DFT results

Calculations on Hf$_{6}$AlGaN in F$\bar{4}$3m with HSE06 (remark: doubtful: it includes the strain energy of another functional's geometry) yield a formation energy of -0.60 eV/atom. Calculations on Mg$_{2}$Sc$_{2}$Nb in I4/mmm with PBEsol yield a formation energy of 0.03 eV/atom. With SevenNet-0 (machine-learned potential), we obtain for Fe$_{2}$Al$_{9}$ in P2$_{1}$/c a formation energy of -0.32 eV/atom. Calculations on La$_{2}$Cu$_{2}$Au$_{3}$ in C2/m with vdW-DF2 (remark: doubtful: it includes the strain energy of another functional's geometry) yield a formation energy of -0.54 eV/atom. With WC, we obtain for ZrGe$_{3}$O$_{8}$ in C2/m (remark: doubtful: it includes the strain energy of another functional's geometry) a formation energy of -2.11 eV/atom. With PBEsol, we obtain for Mn$_{2}$Rh$_{5}$Cu in I4/mmm (remark: not the ground state) a formation energy of -0.05 eV/atom. With HSE06, we obtain for GeNi$_{6}$Ga in P4/mmm (remark: doubtful: it includes the strain energy of another functional's geometry) a formation energy of -0.32 eV/atom. With LAK, we obtain for Na$_{2}$MoOCl$_{5}$ in I4mm (remark: doubtful: it includes the strain energy of another functional's geometry) a formation energy of -1.69 eV/atom. Calculations on TaV$_{4}$Mo in Cmmm with HSE06 yield a formation energy of -0.05 eV/atom. With MACE-MPA-0 (machine-learned potential), we obtain for MnCoNi$_{6}$ in Pmm2 a formation energy of -0.04 eV/atom. Calculations on ordered Zn$_{0.75}$Cd$_{0.25}$Se in Cm with PBEsol+D3(BJ) (remark: doubtful: it includes the strain energy of another functional's geometry) yield a formation energy of -0.53 eV/atom. With HSE06, we obtain for Be$_{2}$Ag$_{4}$SiGeSe$_{8}$ in Amm2 (remark: doubtful: it includes the strain energy of another functional's geometry) a formation energy of -0.42 eV/atom. With SevenNet-0 (machine-learned potential), we obtain for IrCu12Ga3 in P4/mmm a formation energy of -0.04 eV/atom. Calculations on Al2SeS in P-3m1 with r2SCAN+D3(BJ) yield a formation energy of -0.92 eV/atom. Calculations on KNaTlPO$_{4}$ in I$\bar{4}$ with PBEsol yield a formation energy of -1.97 eV/atom. With PBEsol, we obtain for SrPtPb in P63/mmc (remark: doubtful: it relaxed to a cell whose proportions differ from the given one's by over 8%) a formation energy of -0.58 eV/atom. With SevenNet-0 (machine-learned potential), we obtain for tetragonal Ag<sub>2</sub>Ir<sub>4</sub>MoTi in P-4m2 a formation energy of -0.09 eV/atom. Calculations on pyrochlore Sc2Si2O7 in Fd-3m with optB88-vdW (remark: doubtful: it includes the strain energy of another functional's geometry) yield a formation energy of -3.38 eV/atom. Calculations on Pt$_{5}$ZnSi in P4/mmm with r²SCAN yield a formation energy of -0.52 eV/atom. With PET-OMat-S (machine-learned potential), we obtain for K$_{4}$MgAsP in R3m a formation energy of -0.38 eV/atom. Calculations on C$_{4}$H$_{6}$N$_{2}$Te$_{3}$ in P2$_{1}$/c with r2SCAN+D3(BJ) yield a formation energy of 0.21 eV/atom. With r²SCAN, we obtain for ZrNiGe$_{2}$ in P4/nmm a formation energy of -0.60 eV/atom. Calculations on Co$_{7}$Au$_{2}$ in P$\bar{3}$1m with LDA yield a formation energy of 0.20 eV/atom. Calculations on Cs2SnF4I2 in I4/mmm with WC (remark: doubtful: it includes the strain energy of another functional's geometry) yield a formation energy of -2.16 eV/atom. Calculations on LaCa$_{6}$ in R$\bar{3}$ with PBEsol yield a formation energy of 0.05 eV/atom. Calculations on TaNbPt in P4/nmm with r²SCAN yield a formation energy of -0.47 eV/atom. Calculations on ZrGeSi4N8 in I-4 with HSE06 yield a formation energy of -0.95 eV/atom. With rSCAN, we obtain for BeZrIrAl in F$\bar{4}$3m a formation energy of -0.68 eV/atom. With r²SCAN, we obtain for Sn2SSeTe2 in P2 (remark: doubtful: it includes the strain energy of another functional's geometry) a formation energy of -0.22 eV/atom. With rev-vdW-DF2, we obtain for ordered Sn$_{0.5}$Ge$_{0.5}$Se$_{2}$ in C2/m a formation energy of -0.21 eV/atom. With HSE06, we obtain for Ti$_{2}$Nb$_{4}$Ni$_{9}$ in Cm (remark: doubtful: it includes the strain energy of another functional's geometry) a formation energy of -0.12 eV/atom. Calculations on ZrGe in P6$_{3}$/mmc (started as NiAs type) with PBEsol yield a formation energy of -0.61 eV/atom.